First-principles data

Formula  Space group  Case  Functional  Result
KNaSbNbO6  F-43m, #216  +1.5% biaxial strain in the (110) plane  PET-OMAD-S (machine-learned potential)  energy relative to the unstrained structure 5.688 meV/atom; mean biaxial stress (tension positive) 4.760 GPa
ruthenium palladium nickel germanide (RuPdNi2Ge4)  Pm, #6  +2.25% biaxial strain in the (100) plane  GGA-PBE  a-axis lattice constant 5.595 Å; lattice constant b 3.355 Å; lattice parameter c 6.448 Å; ρ 8.442 g/cm^3; average nearest-neighbor distance ⟨d_NN⟩ 2.445 Å; minimum first-shell coordination distance d_min of Ru 2.399 Å